Computed values

Calculations on a surface Hf atom (bonded to 6 O, and to O of the adsorbate; 1.6 Å below the adsorbate-free surface's top heavy atom) beside intact adsorbed O3 on monoclinic HfO2(-111) hydroxylated to 2.3 bridged and 2.3 terminal OH groups/nm² (surface coverage 0.76 nm⁻²) with r2SCAN on r2SCAN+rVV10 geometries yield a net Bader charge of the hafnium atom in the ground state of 2.67 e and a Q_Bader of Hf (final state, incl. core-hole charge) of 2.81 e.